Crystal & Symmetry & Functional & Result \\
\hline
Hf2PNS & P3m1 & PET-MAD, harmonic, on a structure that the potential relaxed and DFT didn't & wavenumber of the lowest-lying q = 0 optical phonon computed with an ML potential (negative for an unstable mode) 5 cm-1; maximum phonon frequency at Γ from a machine-learned interatomic potential (no NAC) 625 cm-1; lowest cell-doubling zone-boundary phonon frequency (MLIP, imaginary modes shown as negative) 1 cm-1; largest imaginary phonon frequency from a machine-learning potential (given as negative, 0 if none) 0 cm-1; phonon ω$_{max}$ (MLIP) 684 cm-1; average phonon frequency from a machine-learning interatomic potential 272 cm-1 \\
YRhWO6 & P21 & r²SCAN & E$_{form}$ -2.30 eV per atom \\
InSbTeZn & No. 156 & r2SCAN+rVV10 & average volume per atom 31.6 Å³ per atom \\
Fe4Rh3Pd & Im-3m & r²SCAN & signed distance to the hull of all other phases (positive above) 43 meV atom⁻¹; density of states at the Fermi level 0.83 per eV per atom \\